Simulation summary

low-density a-InGaZnO4 (ρ = 5.53 g/cm³), Ga atom (with a share of the trapped electrons; neighbours O at 1.86, 1.88 and 2.03 Å; nearest metal Zn at 2.42 Å; 1.43 Å from the defect) at an O vacancy (charge 0; the missing O was bonded to 1 Ga and 2 Zn; nearest metals Ga at 1.4 Å, Zn at 1.8 Å, Ga at 2.9 Å, Zn at 3.1 Å and Ga at 3.8 Å); r2SCAN (remark: not checked against measurements; a learned potential made the glass; with the core hole its sign may differ); initial-state contribution to the Ga 1s binding energy shift from the average over Ga atoms in the defect-free film: -0.29 eV; Ga 1s binding energy shift in the initial-state approximation, relative to the same atom without the defect: -0.15 eV
amorphous 1:1:2 indium-gallium-zinc oxide, Ga atom (bonded to 4 O; 3.40 Å from the defect) at an O vacancy (charge +2; the missing O was bonded to 1 In and 3 Zn; nearest metals In at 2.1 Å, Zn at 2.3 Å, Zn at 2.5 Å, Zn at 2.8 Å and Ga at 3.4 Å); r2SCAN (remark: not checked against measurements; a learned potential made the glass; without the cell's charged background, about 0.2 eV higher per unit of positive charge; with the core hole its sign may differ); initial-state contribution to the Ga 1s binding energy shift from the average over Ga atoms in the defect-free film: -0.19 eV; Ga 1s binding energy shift in the initial-state approximation, relative to the same atom without the defect: 0.01 eV
amorphous In-Ga-O with In:Ga = 1:2, Ga atom (bonded to 4 O; 3.31 Å from the defect) at an O vacancy holding one H (charge -1; as H on metal; the missing O was bonded to 4 Ga; nearest metals Ga at 1.7 Å, Ga at 2.0 Å, Ga at 2.2 Å, Ga at 2.2 Å and Ga at 3.3 Å); r2SCAN (remark: not checked against measurements; a learned potential made the glass; it may ionize in a larger cell; metals trap two of the electrons, and in HSE06 such forms are almost never as stable as charge +1; without the cell's charged background, about 0.2 eV higher per unit of positive charge; with the core hole its sign may differ); initial-state contribution to the Ga 1s binding energy shift from the average over Ga atoms in the defect-free film: -0.26 eV; Ga 1s binding energy shift in the initial-state approximation, relative to the same atom without the defect: -0.30 eV
amorphous In-Ga-O with In:Ga = 1:5, Ga atom (bonded to 4 O; 3.97 Å from the defect) at an O vacancy (charge +2; the missing O was bonded to 1 In and 2 Ga; nearest metals Ga at 2.0 Å, In at 2.4 Å, Ga at 2.5 Å, Ga at 3.4 Å and Ga at 3.7 Å); r2SCAN (remark: not checked against measurements; a learned potential made the glass; the structure isn't a minimum in HSE06; includes a lasting rearrangement of the glass; without the cell's charged background, about 0.2 eV higher per unit of positive charge; with the core hole its sign may differ); initial-state contribution to the Ga 1s binding energy shift from the average over Ga atoms in the defect-free film: -0.25 eV; Ga 1s binding energy shift in the initial-state approximation, relative to the same atom without the defect: -0.01 eV
amorphous 2:1:1 indium-gallium-zinc oxide, Ga atom (bonded to 4 O; 2.41 Å from the defect) at interstitial H (charge +1; as a hydroxyl; nearest metals Ga at 2.4 Å, In at 2.5 Å, Zn at 2.6 Å, In at 2.6 Å and Zn at 3.0 Å); r2SCAN (remark: not checked against measurements; a learned potential made the glass; without the cell's charged background, about 0.2 eV higher per unit of positive charge; with the core hole its sign may differ); initial-state contribution to the Ga 1s binding energy shift from the average over Ga atoms in the defect-free film: -0.11 eV; Ga 1s binding energy shift in the initial-state approximation, relative to the same atom without the defect: 0.04 eV
amorphous Ga2O3, Ga atom (neighbours O at 1.85, 1.85 and 1.92 Å; H at 1.54 Å; nearest metal Ga at 2.97 Å; 1.54 Å from the defect) at interstitial H (charge -1; as H on metal; nearest metals Ga at 1.5 Å, Ga at 2.7 Å, Ga at 2.9 Å, Ga at 3.1 Å and Ga at 3.4 Å); r2SCAN (remark: not checked against measurements; a learned potential made the glass; usually not the lowest form at this charge; without the cell's charged background, about 0.2 eV higher per unit of positive charge; with the core hole its sign may differ); initial-state contribution to the Ga 1s binding energy shift from the average over Ga atoms in the defect-free film: -0.31 eV; Ga 1s binding energy shift in the initial-state approximation, relative to the same atom without the defect: -0.68 eV
amorphous 1:3:2 indium-gallium-zinc oxide, Ga atom (neighbours O at 1.85, 1.86, 1.87 and 1.91 Å; nearest metal Zn at 2.88 Å; 2.62 Å from the defect) at an O vacancy (charge +2; the missing O was bonded to 3 Ga; nearest metals Ga at 2.3 Å, Ga at 2.6 Å, Ga at 2.8 Å, Ga at 2.8 Å and Zn at 2.9 Å); r2SCAN (remark: not checked against measurements; a learned potential made the glass; without the cell's charged background, about 0.2 eV higher per unit of positive charge; with the core hole its sign may differ); initial-state contribution to the Ga 1s binding energy shift from the average over Ga atoms in the defect-free film: 0.41 eV; Ga 1s binding energy shift in the initial-state approximation, relative to the same atom without the defect: 0.33 eV
amorphous 2:2:1 indium-gallium-zinc oxide, Ga atom (bonded to 5 O; 4.00 Å from the defect) at interstitial H (charge +1; as a hydroxyl; nearest metals Zn at 2.4 Å, In at 2.4 Å, Zn at 2.6 Å, Ga at 2.7 Å and Zn at 2.9 Å); r2SCAN (remark: not checked against measurements; a learned potential made the glass; without the cell's charged background, about 0.2 eV higher per unit of positive charge; with the core hole its sign may differ); initial-state contribution to the Ga 1s binding energy shift from the average over Ga atoms in the defect-free film: -0.28 eV; Ga 1s binding energy shift in the initial-state approximation, relative to the same atom without the defect: -0.09 eV
amorphous Ga-Zn-O with Ga:Zn = 2:1, Ga atom (neighbours O at 1.82, 1.87, 1.88 and 2.26 Å; H at 1.79 Å; nearest metal Zn at 2.90 Å; 1.76 Å from the defect) at an O vacancy holding one H (charge +1; as H on metal; the missing O was bonded to 3 Ga; nearest metals Ga at 1.8 Å, Ga at 2.0 Å, Ga at 2.3 Å, Zn at 3.2 Å and Ga at 3.3 Å); r2SCAN (remark: not checked against measurements; a learned potential made the glass; without the cell's charged background, about 0.2 eV higher per unit of positive charge; with the core hole its sign may differ); initial-state contribution to the Ga 1s binding energy shift from the average over Ga atoms in the defect-free film: 0.34 eV; Ga 1s binding energy shift in the initial-state approximation, relative to the same atom without the defect: 0.53 eV
amorphous 1:4:1 indium-gallium-zinc oxide, Ga atom (bonded to 4 O; to 5 O without the defect; 2.22 Å from the defect) at an O vacancy (charge +2; the missing O was bonded to 2 In and 1 Ga; nearest metals Ga at 2.2 Å, In at 2.5 Å, In at 2.6 Å, Ga at 3.1 Å and In at 3.4 Å); r2SCAN (remark: not checked against measurements; a learned potential made the glass; without the cell's charged background, about 0.2 eV higher per unit of positive charge; with the core hole its sign may differ); initial-state contribution to the Ga 1s binding energy shift from the average over Ga atoms in the defect-free film: 0.43 eV; Ga 1s binding energy shift in the initial-state approximation, relative to the same atom without the defect: 0.67 eV
amorphous 1:3:6 indium-gallium-zinc oxide, Ga atom (bonded to 4 O; 3.85 Å from the defect) at an O vacancy holding two H (charge +2; as one H on metal and a hydroxyl; the missing O was bonded to 1 Ga and 3 Zn; nearest metals Ga at 1.8 Å, Zn at 2.1 Å, Zn at 2.3 Å, Zn at 2.8 Å and Zn at 3.3 Å); r2SCAN (remark: not checked against measurements; a learned potential made the glass; the structure isn't a minimum in HSE06; without the cell's charged background, about 0.2 eV higher per unit of positive charge; with the core hole its sign may differ); initial-state contribution to the Ga 1s binding energy shift from the average over Ga atoms in the defect-free film: 0.14 eV; Ga 1s binding energy shift in the initial-state approximation, relative to the same atom without the defect: 0.18 eV
amorphous 1:2:1 indium-gallium-zinc oxide, Ga atom (bonded to 5 O; 3.67 Å from the defect) at an O vacancy (charge +2; the missing O was bonded to 1 Ga and 3 Zn; nearest metals Zn at 2.2 Å, Zn at 2.4 Å, Ga at 2.7 Å, Zn at 2.9 Å and In at 3.5 Å); r2SCAN (remark: not checked against measurements; a learned potential made the glass; without the cell's charged background, about 0.2 eV higher per unit of positive charge; with the core hole its sign may differ); initial-state contribution to the Ga 1s binding energy shift from the average over Ga atoms in the defect-free film: -0.29 eV; Ga 1s binding energy shift in the initial-state approximation, relative to the same atom without the defect: 0.00 eV
amorphous 5:1:3 indium-gallium-zinc oxide, Ga atom (neighbours O at 1.89, 1.89, 1.99 and 2.02 Å; H at 1.71 Å; nearest metal In at 3.01 Å; 1.71 Å from the defect) at an O vacancy holding one H (charge +1; as H on metal; the missing O was bonded to 1 Ga and 2 Zn; nearest metals Ga at 1.8 Å, Zn at 2.0 Å, Zn at 2.3 Å, Zn at 2.9 Å and Zn at 3.2 Å); r2SCAN (remark: not checked against measurements; a learned potential made the glass; without the cell's charged background, about 0.2 eV higher per unit of positive charge; with the core hole its sign may differ); initial-state contribution to the Ga 1s binding energy shift from the average over Ga atoms in the defect-free film: 0.83 eV; Ga 1s binding energy shift in the initial-state approximation, relative to the same atom without the defect: 0.59 eV